Calculated properties

| crystal | space group | method | result |
|---|---|---|---|
| LiCeOTe | P4/nmm | r2SCAN meta-GGA | size of the spin moment per cerium atom with spin-orbit interaction included 0.93 Bohr magnetons |
| K2PuF6 | Immm | r²SCAN+U | size of the spin moment per plutonium atom with spin-orbit interaction included 3.39 Bohr magnetons; total spin magnetic moment with spin-orbit coupling 3.85 μB per formula unit |
| Sr5Sn2Bi2 | Cmce | r²SCAN+rVV10 | size of the spin moment per tin atom with spin-orbit interaction included 0.13 Bohr magnetons |
| HgVTeO6 | C2/c | r2SCAN meta-GGA | size of the spin moment per vanadium atom with spin-orbit interaction included 0.74 Bohr magnetons |